Computed values

Formula  Space group  Case  measured  Functional  Remark  Result
ZnTiN2  I-42d  -  -  hybrid DFT (HSE06)  -  computed smallest direct gap 3.707 eV
ordered MgS0.25Te0.75  Pmm2  -  -  DFT-PBEsol  -  volume 30.2 Å³ per atom
4H-Ag  P63/mmc  +1.2% uniaxial strain along [11-20]  -  MACE-MPA-0 (machine-learned potential)  -  lowest optical phonon at the zone centre (negative if imaginary) 44.92 cm⁻¹
Si2CGe  Fmm2  -0.8% uniaxial strain along [001]  -  hybrid DFT (HSE06)  -  lowest optical phonon at the zone centre (negative if imaginary) 161.1 cm⁻¹
CaTl2Br4  C2/m  -  -  DFT (r2SCAN)  -  transverse speed of sound in a polycrystal 1.237 km/s; elastic Debye temperature 125.2 K
Pt5In  P-62m  -  -  DFT (LDA)  -  volume 15.4 Å³ per atom
ordered Hg0.5Zn0.5S  Pna21  -  -  optB88-vdW  -  computed smallest direct gap 0.679 eV
TiMo2Ru  F-43m  at 9 GPa  -  DFT (r2SCAN)  -  lowest optical phonon at the zone centre (negative if imaginary) 201.4 cm⁻¹
LuNbO4  Cmcm  -  LuNbO4 (C2/c): static permittivity 17.4 (ceramic, microwave frequency (GHz))  DFT-PBEsol  -  static dielectric constant 10.6
CsNaZnS2  I-4m2  -  -  DFT-PBEsol  -  hole mass (harmonic mean over directions) 0.824 m_e; shear modulus (Hill average) 15.32 GPa; Young's modulus (Hill average) 38.85 GPa; elastic constant C11 56.26 GPa; elastic constant C12 22.28 GPa
ordered Ba0.5Sr0.5Mg  P4/mmm  -  -  AM05  -  formation energy -0.04 eV per atom
2H-WTe2  -  -  WTe2 (Pmn21): density 9.43 g/cm³  r2SCAN+rVV10  -  lattice constant a 3.545 Å; lattice constant c 14.24 Å; density 9.405 g/cm³; mean distance to the nearest neighbour 2.726 Å; shortest distance from Te to its first shell of neighbours 2.726 Å; longest distance from Te to its first shell of neighbours 2.726 Å
ZrCrN  P4/nmm  -  -  hybrid DFT (HSE06)  -  computed band gap 0.00 eV
zinc-blende AlP  F-43m  uniaxial strain ε = +1.2% along [111]  unstrained AlP (zincblende, F-43m): zone-centre TO phonon 54.5 meV  DFT-PBEsol  without LO-TO splitting  highest zone-center phonon frequency 432 cm⁻¹
Co2Zn2Ge  P-3m1  -  -  hybrid DFT (HSE06)  -  density of states within about 0.2 eV of the Fermi level 0.380 states/eV per atom; shear modulus (Hill average) 58.40 GPa; Young's modulus (Hill average) 154.4 GPa; elastic constant C11 245.5 GPa; elastic constant C12 138.5 GPa; elastic constant C13 71.13 GPa
Fr2PI3Br2  Cm  -  -  PET-MAD-S 1.6 (machine-learned potential)  -  bulk modulus 12 GPa
ordered W0.5Mo0.5PtAl2  Pmmm  -  -  AM05  -  volume 14.7 Å³ per atom
Nb5Sn  Cmmm  -  -  hybrid DFT (HSE06)  doubtful: it includes the strain energy of another functional's geometry  formation energy -0.16 eV per atom
ordered SnPtS3Te0.5Se0.5  Cm  -  -  r2SCAN+rVV10  -  mean electron effective mass 0.71 electron masses
Ti3Ru  Immm  ε_biax = +2% in the (001) plane, all other strains zero  -  DFT (r2SCAN)  -  computed band gap 0.00 eV
ZrPdIn  Cmcm  -  -  r2SCAN+D3(BJ)-ATM  -  formation energy -0.63 eV per atom
ordered Cd0.75Hg0.25S0.25Te0.75  R3m  -  -  DFT-PBEsol  -  elastic constant C44 12.51 GPa; Poisson's ratio (Hill average) 0.355; longitudinal speed of sound in a polycrystal 3.187 km/s; transverse speed of sound in a polycrystal 1.512 km/s; elastic Debye temperature 159.9 K
V3Nb3Pt2  R32  with the lattice vectors of Ta3Nb3Pt2  -  DFT (r2SCAN)  -  density of states within about 0.2 eV of the Fermi level 0.958 states/eV per atom; spin polarisation near the Fermi level 42.00 %; largest spin moment on one atom 1.200 μB
TiRuIrAl  F-43m  -  -  DFT (LDA)  -  lowest optical phonon at the zone centre (negative if imaginary) 217.4 cm⁻¹